## 3C-carborundum (F-43m), scandium on the silicon site (Sc_{Si}), q = -1, n_def = 1 × 10²⁰ cm⁻³, no scattering by free carriers
PBEsol (partly with r2SCAN force constants) + T-matrix and Boltzmann transport results
remark: the same calculation in r2SCAN missed its lab check on dopants that give free carriers; the defect's scattering is probably a little low; may not be converged in the phonon mesh; from a small supercell, whose images affect the defect strongly
κL at 200 K: 357 W/(m·K)
κL at 400 K: 180 W/(m·K)
κL at 600 K: 124 W/(m·K)

## gas-phase reaction VO(OtBu)3 → VO(OH)(OtBu)2 + Me2C=CH2
transition-state theory on r2SCAN-D4//PBE0-D3(BJ) results
remark: not checked against measurements
log10[k∞(200 °C)/s⁻¹]: -8.3
log10[k∞(300 °C)/s⁻¹]: -4.3
log10[k∞(400 °C)/s⁻¹]: -1.5

## gas-phase DEA reaction SbO2Br + e⁻ → SbOBr⁻ + O
B2GP-PLYP-D3(BJ)//ωB97X-D3(BJ) results
remark: not checked against measurements
0 K thermochemical threshold energy: 0.27 eV

## fcc copper, substitutional nickel dopant adjacent to a vacancy (Ni_{Cu}–V_{Cu}), in the lowest-lying minimum on its diffusion path
DFT (PBEsol) results
remark: a rival form or path lies close; this method missed its lab check
one third of the trace of the isotropic elastic dipole tensor, Tr(P)/3 (positive if the defect expands the lattice): -5.4 eV